Computed values

Compound	Space group	Case	Functional	Remark	Mean outward displacement of first-shell atoms from the defect site [angstrom]	Maximum host-atom displacement [angstrom]
orthorhombic Mn$_{6}$Co$_{5}$Ni	Immm	neutral Mn vacancy (VMn) (next to 6 Co and 2 Ni), periodic cell with 24 atoms	DFT (r2SCAN)	-	-0.118	0.171
trigonal Cd$_{2}$HgS$_{3}$	P3m1	neutral antisite Hg on the Cd sublattice (HgCd) (site 2 of 2), periodic cell with 24 atoms	DFT (r2SCAN)	-	0.020	0.024
monoclinic Ge$_{2}$Si$_{13}$C	Cm	neutral Si vacancy (VSi) (site 2 of 13), periodic cell with 32 atoms	DFT (PBEsol)	-	0.083	0.477
monoclinic SrVP$_{2}$O$_{8}$	C2/m	neutral Sr vacancy (Vac$_{Sr}$), periodic cell with 48 atoms	DFT (PBEsol)	-	0.090	0.390
rhombohedral Nb$_{2}$Ti$_{3}$C$_{5}$	R$\bar{3}$m	neutral Ti vacancy (VTi) (site 1 of 2), periodic cell with 40 atoms	DFT (r2SCAN)	doubtful: the cell's symmetry or starting geometry may have kept it from a lower structure	0.068	0.074
Pt5S4Se3Te3	P3m1	neutral Se-on-Pt antisite (site 1 of 5), 45-atom cell	r²SCAN+D3(BJ)	-	0.141	0.211
monoclinic Ga$_{5}$AlAs$_{2}$Sb$_{4}$	Cm	neutral antisite Ga on the As sublattice (GaAs) (next to 4 Ga), periodic cell with 36 atoms	DFT (r2SCAN)	-	-0.047	0.074
tetragonal FePtCu$_{2}$	I$\bar{4}$m2	neutral antisite Fe on the Cu sublattice (FeCu) (site 1 of 2), periodic cell with 32 atoms	DFT (r2SCAN)	-	-0.001	0.034